First-principles data

LDA run on perovskite KTaO3 with 6 Nb for Ta in 8 formula units, one quasi-random cell, stress-free, space group Cm, pseudocubic axes a ≤ b ≤ c (remark: the same calculation in PBEsol on the r2SCAN+rVV10 structure missed its lab check; one mode may be slightly unstable) finished: electronic contribution to the permittivity along a = 5.86, b-axis optical permittivity = 5.86, high-frequency relative permittivity parallel to the c axis = 5.71
LAK on r2SCAN geometries run on a-InGaZnO (In:Ga:Zn = 10:1:1), In atom (bonded to 6 O; to 5 O without the defect; 3.64 Å from the defect) at an O vacancy with one H 2.7 Å away (charge -1; as H on metal; the missing O was bonded to 3 In; the metals nearest to the vacant site are Ga at 1.6 Å, In at 2.1 Å, In at 2.1 Å, In at 2.2 Å and In at 3.9 Å) (remark: such values missed their lab check, which had only other elements; a learned potential made the glass; it may ionize in a larger cell; metals trap two of the electrons, and in HSE06 such forms are almost never as stable as charge +1) finished: ¹¹⁵In C_Q = -152 MHz
RPBE run on single Ni adatom at a close-packed step of fcc Co(100) (remark: the same calculation in r2SCAN+rVV10 missed its lab check on barriers) finished: diffusion barrier for hops on the terrace above the step = 0.562 eV, diffusion barrier for hopping along the lower step edge = 0.301 eV, step-descent barrier by hopping, from the upper step edge = 0.865 eV, Ehrlich–Schwoebel barrier for hopping (step-descent saddle energy minus terrace saddle energy) = 0.300 eV, step-edge exchange barrier for downward transport, referenced to the adatom at the upper edge = 0.758 eV, step-edge (Ehrlich–Schwoebel) barrier for interlayer exchange, descent saddle minus terrace saddle = 0.194 eV
PBEsol ΔSCF on r2SCAN+rVV10 geometries run on bare, unpassivated (101) surface of the anatase polymorph of TiO₂, surface Ti atom (bonded to 5 O, and to Cl of the adsorbate; 0.8 Å below the adsorbate-free surface's top heavy atom) beside intact adsorbed HCl, surface concentration Γ = 0.86 nm⁻² (remark: its lab check passed, but had no case like this; less sure for a transition metal in a compound) finished: Ti 2p3/2 core-level shift with respect to the substrate line = -0.03 eV
r2SCAN+rVV10 run on hydroxylated (1̄11) face of monoclinic-phase HfO₂ with singly coordinated OH at 2.3 nm⁻² and bridging OH at 2.3 nm⁻², band of the skeletal bend at C bonded to Mo and O (mixed with the skeletal bend at Mo bonded to five C and O; skeletal bend at O bonded to C and Hf; the highest in wavenumber of 4 such; 2 modes per cell) at the reacting site after the step Mo(CO)6 → Mo(CO)5* + CO, cell area 1.3 nm² (remark: not checked against measurements; the product may have lower forms) finished: IR intensity per cell with the field normal to the surface = 0.8 km/mol
B3LYP-D4/C-PCM run on wet-etch step in which liquid water breaks the Si-H bond of the silicon model cluster Si(SiH₃)₃-H, no additional explicit waters, 1 M etchant, direct pathway without adduct formation (remark: this method missed its lab check) finished: Gibbs free energy increase at 25 °C between the two points that define the ωB97M-V barrier = 201.1 kJ mol⁻¹
r2SCAN on HSE06 geometries run on β-Ga₂O₃, S substituting for O adjacent to Fe substituting for Ga (S_O–Fe_Ga), charge 0, spin 5/2, on the O site with 3 Ga at a mean 1.91 Å and the Ga site with 6 O at a mean 2.00 Å, about C1 symmetry, nucleus: O with 2 Ga at 1.84 Å and 1 Fe at 1.94 Å, 1.94 Å from the atom with the most spin (remark: in a test radical the isotropic part was over 25% off the all-electron value) finished: isotropic ¹⁷O HFCC = -18.7 MHz, anisotropic ¹⁷O hyperfine coupling constant b (A∥ = a + 2b) = -1.57 MHz
LAK on r2SCAN geometries run on a-InGaZnO (In:Ga:Zn = 4:1:1), O atom (bonded to 4 In; 3.46 Å from the defect) at interstitial H (charge +1; as a hydroxyl; nearest metals In at 2.7 Å, Zn at 2.7 Å, Zn at 2.8 Å, In at 2.8 Å and In at 2.9 Å) (remark: such values missed their lab check; a learned potential made the glass) finished: oxygen-17 quadrupolar coupling C_Q = 1.58 MHz
PBEsol ΔSCF on r2SCAN+rVV10 geometries run on (101) facet of SiO₂ in the α-cristobalite phase capped with 4.9 NH₂ per nm², Al atom (in AlCl2; bonded to 2 Cl, and to 2 N of the surface) of the adsorbed product of the step N-H* + AlCl3 → N-AlCl2* + HCl, surface concentration Γ = 0.61 nm⁻² (remark: not checked against measurements; one of several forms of this termination; the surface is metastable, as it has a lower form; the product may have lower forms) finished: shift in Al 2p3/2 core ionisation energy relative to aluminum attached to 3 Cl in AlCl₃ gas = -3.65 eV
PBE0-D3(BJ)/SMD//B3LYP-D4 run on OH⁻-induced Si–Si cleavage of Si(SiH₃)F₂-SiH₃ in water (cluster model for Si), 1 further explicit water, etchant at 1 mol/L, associative path (remark: this method missed its lab check; the change with temperature is unreliable; with so few waters the barrier may be far off) finished: log10 of the per-bond transition state theory rate in s⁻¹ at 80 °C in 1 M etchant = 7.1
LAK on r2SCAN geometries run on amorphous In-Ga-O with In:Ga = 1:5, In atom (bonded to 6 O at 2.08 to 2.26 Å), non-defective cell, melt-quench realization 3 (remark: such values missed their lab check, which had only other elements; a learned potential made the glass; the sign means little, as η is near 1) finished: ¹¹⁵In C_Q = 136 MHz
r2SCAN run on c-BN, C substituting for B adjacent to C substituting for B (C_B–C_B), minimum-energy configuration at every charge state (remark: not checked against measurements) finished: relaxation volume in charge state +1 with the Fermi level at the valence band maximum = 0.0 Å3, V_rel (q = +1, EF = CBM) = 0.6 Å3, biaxial strain coefficient of the defect formation energy ((001) plane, tensile positive), lowest value over all orientations, charge state +1, Fermi energy at the valence-band edge = -27 meV/%, upper bound over defect orientations of the formation energy change per unit tensile biaxial strain in the (001) plane, charge +1, Fermi level at VBM = 11 meV/%, strain derivative of the defect formation energy for uniaxial stress along [110] (tensile strain positive), charge state +1, EF at the VBM, minimum over defect orientations = -94 meV/%, maximum strain derivative of the defect formation energy over orientations, uniaxial tension along [110], charge state +1, Fermi level at the VBM = 75 meV/%
HSE06 ΔSCF run on a-Al₂O₃/a-InGa₃Zn₂O₈ stack, Ga atom (bonded to 4 O at 1.85 to 1.97 Å; 3.0 Å from the defect's centre; 0.1 Å into the amorphous Al2O3 from the interface) at an O vacancy (charge +2; 1.9 Å into the amorphous Al2O3 from the interface) in a stack (remark: atoms' shifts narrowly missed their lab check; one small model of the interface) finished: ΔEB(Ga 2p) relative to the same atom in the defect-free system = 0.90 eV
rev-vdW-DF2//r2SCAN+rVV10 run on NiCl2(10-14), reaction Ni(CH3COO)* + Cl* + CH3COOH(g) → Ni(CH3COO)2* + HCl(g) at a top Ni atom (originally bonded to 5 Cl), 1.44 nm² cell (remark: not checked against measurements) finished: ΔE_rxn for the ligand-uptake step = 0.37 eV
BEEF-vdW on rescaled rev-vdW-DF2 geometries run on N in-diffusion at the Al-terminated (110) surface of γ-TiAl, indices of the four-atom cell, the most weakly bound atom of an adsorbed layer of 4.4 N atoms/nm² (3 per cell), with the others left on the surface, from its most stable site up to 2.15 Å deep to that 2.15 to 5 Å deep (remark: not checked against measurements; the shallow and deep sites lie at nearly one depth) finished: zero-point-exclusive overall barrier height = 2.01 eV
DD-RSH-CAM run on ferroelectric TaLiO₃, Cu substituting for Ta (Cu_Ta) (remark: a further charge may be stable; a charge may not be stable; this method missed its lab check) finished: lowest stable net charge = -4 e
r2SCAN run on cubic BAs, interstitial H adjacent to Si substituting for As (Hᵢ–Si_As), charge 0, Cs symmetry, local vibrational mode: the 6th highest of 9, a bend or wag of H across its bonds to B and Si, in a phonon gap (remark: its lab check passed, but had no case like this) finished: mode frequency (harmonic) = 443 1/cm, ω_harm (defect ²⁸Si → ³⁰Si) = 442 1/cm
ωB97M-V//r2SCAN+rVV10 run on α-AlF₃(011̄2) with an added AlF₃ monomer, reaction Al* + 3 F* + 2 Htfac(g) → AlF(tfac)2(g) + 2 HF(g) (tfac = trifluoroacetylacetonate) at the added Al atom (originally bonded to 5 F), 1.92 nm² surface cell (remark: r2SCAN+rVV10 missed its lab check on which materials etch) finished: ΔE_rxn per atom removed (overall reaction) = 2.16 eV
PBEsol + non-self-consistent spin-orbit coupling on rescaled r2SCAN geometries run on hexagonal TaSi₂ (P6₂22), unsupported 1.61-nm-thick nanosheet with (101̄0) faces, made, 23 atomic layers, symmetric Si termination, as-cut d12 = 0.66 Å to the subsurface Si layer, T = 300 K, I ∥ [0001] (remark: not checked against measurements) finished: width-normalised ballistic conductance for a chemical potential shift of -0.2 eV = 3.69 G₀/nm, width-normalised ballistic conductance for a chemical potential shift of -0.1 eV = 4.52 G₀/nm, width-normalised ballistic conductance for a chemical potential shift of +0.1 eV = 5.07 G₀/nm, width-normalised ballistic conductance for a chemical potential shift of +0.2 eV = 4.42 G₀/nm
LC-ωPBE run on O vacancy in the interfacial region of orthorhombic HfO₂(100) on amorphous SiO₂, 5.0 Å into the amorphous SiO2 from interface 1, total charge 0, reaction: Si-Si + a free H atom → Si• + H-Si, or a bridge of H (remark: one path at one site in one model; an end point may not be fully relaxed; may include a change elsewhere in the stack; more than one step, with one saddle converged; not checked against measurements) finished: ETS vs. neutral site + free H atom = 0.11 eV
G0W0@ωB97X-D3(BJ)//ωB97X-D3(BJ) run on gaseous SnMe3(OiPr), name: isopropoxotrimethyltin (remark: not checked against measurements) finished: BE of occupied level 8 (levels counted from the highest, degeneracies grouped) = 14.3 eV, BE of occupied level 9 (levels counted from the highest, degeneracies grouped) = 14.9 eV, BE of occupied level 10 (levels counted from the highest, degeneracies grouped) = 15.3 eV, BE of occupied level 11 (levels counted from the highest, degeneracies grouped) = 16.4 eV, BE of occupied level 12 (levels counted from the highest, degeneracies grouped) = 18.9 eV, BE of occupied level 13 (levels counted from the highest, degeneracies grouped) = 22.1 eV
binary-encounter-Bethe (BEB) theory on G0W0 levels//ωB97X-D3(BJ) run on gaseous In(OEt), name: ethoxoindium (remark: not checked against measurements) finished: peak position of the electron-impact ionization cross section = 78 eV
r2SCAN+rVV10 run on clean (111) surface of copper, C atom (bonded to 2 H and 2 C; one of 2 alike) of intact adsorbed tricarbonyl(1,3-cyclohexadiene)ruthenium, surface concentration Γ = 1.14 nm⁻² (remark: partly dissociated, with a bond stretched by over 18%; at best metastable, as a reacted form is lower) finished: height h above the top non-H atom of the adsorbate-free slab = 4.2 angstrom
r2SCAN+rVV10 run on tetragonal ordered Ga₀.₅Al₀.₅Sb (P4̄m2), interstitial Mn (Mnᵢ), alloy with ordered site occupancies (remark: a lower state may be missing) finished: unpaired electron number in the q = +2 state = 5, unpaired electron number in the q = +1 state = 4, unpaired electron number in the q = 0 state = 3, μ_Mn in the PAW sphere at defect charge state q = +2 = 4.23 Bohr magnetons, μ_Mn in the PAW sphere at defect charge state q = +1 = 3.83 Bohr magnetons, μ_Mn in the PAW sphere at defect charge state q = 0 = 3.55 Bohr magnetons
HSE06 run on ordered Hf₀.₅Zr₀.₅O₂ (Pc), Ta substituting for Hf adjacent to N substituting for O (Ta_Hf–N_O), polar orthorhombic phase, Hf and Zr in alternate (001) planes, charge -1, spin 1/2, on the O site with 2 Hf and 2 Zr at a mean 2.19 Å, about C1 symmetry, nucleus: Hf with 7 O at 2.03 to 2.29 Å, 3.82 Å from the atom with the most spin (remark: hardly checked against measurements for such a metal; the isotropic part lacks core polarization) finished: ¹⁷⁷Hf principal hyperfine coupling constant (smallest in magnitude) = 2.68 MHz, principal component of A(¹⁷⁷Hf) with the second-largest magnitude = 2.72 MHz, largest-magnitude principal value of the ¹⁷⁷Hf hyperfine tensor = 4.01 MHz
optB88-vdW//rev-vdW-DF2 run on elementary step TaF₅* → TaF₄* + F* on Al₃Ta(110) (Al termination) with CH₃CH(CH₂)CH₃ pre-adsorbed at 3.6 per nm², surface cell area 1.4 nm² (remark: the same calculation in rev-vdW-DF2 missed its lab check on clean surfaces' barriers; the layer rearranges into a higher form than its reference, and a lower one may exist; any barrier to entering the layer is left out) finished: transition-state level on the energy profile, with the gas-phase reactant as zero = -1.28 eV
PBE0-D3(BJ)//ωB97X-D3(BJ) run on gas-phase dissociative ionization e⁻ + BPhCl2 → BPhCl + Cl⁺ + 2 e⁻ (remark: not checked against measurements) finished: thermochemical threshold at 0 K = 18.14 eV
r2SCAN+rVV10//rev-vdW-DF2 run on CCHCO adsorbate on Ir(100) (remark: the same calculation in rev-vdW-DF2 missed its lab check) finished: formation energy relative to CH₄(g), H₂O(g) and H₂(g) = 3.77 eV
HSE06 + one-dimensional multiphonon theory run on tetragonal rutile SnO₂, Al substituting for Sn (Al_Sn), total spin moment of 2 μB in the +1 charge state and 1 μB in the 0 charge state (remark: from an extrapolated curve; such values missed their lab check badly, and real capture can be far faster) finished: direct multiphonon-emission cross section for valence-band hole capture at 300 K, q = 0 = 3e-17 cm², direct multiphonon-emission cross section for valence-band hole capture at 150 K, q = 0 = 1.8e-18 cm², direct multiphonon-emission cross section for valence-band hole capture at 450 K, q = 0 = 1.1e-16 cm², nonradiative hole capture coefficient at 300 K, direct multiphonon emission, for a centre initially in charge state 0 = 3e-10 cm³/s, local Arrhenius activation energy of the cross-section for capturing a hole at charge 0, near 300 K = 0.09 eV
r2SCAN+rVV10 run on organosilicate glass (SiCOH) with CH3/Si = 1 (Si₂₂C₂₂O₃₃H₆₆ model), one NO molecule, at the transition state in the bottleneck of one simulation cell, centered 2.22 Å from the nearest atom of the unperturbed glass, shortest contact O···H 2.39 Å (remark: the glass is a bond-switching model; the search can miss sites where the gas takes an electron or reacts; the gas only turns or shifts at the saddle; the barrier is only a lower bound for its path; a lower path may be missing) finished: rigid-host harmonic ω_max of the guest = 1970 1/cm, 2nd highest harmonic frequency of the guest (host atoms fixed) = 190 1/cm, 3rd highest harmonic eigenfrequency of the guest with the glass immobilised = 130 1/cm, harmonic wavenumber ν̃ of the 4th highest guest mode in a rigid glass matrix = 110 1/cm, harmonic wavenumber ν̃ of the 5th highest guest mode in a rigid glass matrix = 90 1/cm
r2SCAN run on hexagonal Ti₅Si₃ (P6₃/mcm), La impurity, element-rich limits at μi = μi(pure element) or where a vacancy formation energy reaches zero, other compounds neglected (remark: this method missed its lab check; this route is in doubt) finished: Q (V_Ti mechanism, equilibrium, Ti-rich, from the most stable site) = 5.38 eV, equilibrium Ea for Ti-vacancy-assisted diffusion from the ground-state site, Si-rich = 4.07 eV
binary-encounter-Bethe (BEB) theory on G0W0 levels//ωB97X-D3(BJ) run on gaseous MgCl, name: magnesium monochloride (remark: this method missed its lab check) finished: peak electron-impact total ionization cross section (TICS) = 7.20 Å²